According to r²SCAN, Co2Ge2Mg (I4/mmm) has an ε″ (interband, 3 eV) of 16 and an ε″ (interband, 5 eV) of 7.8.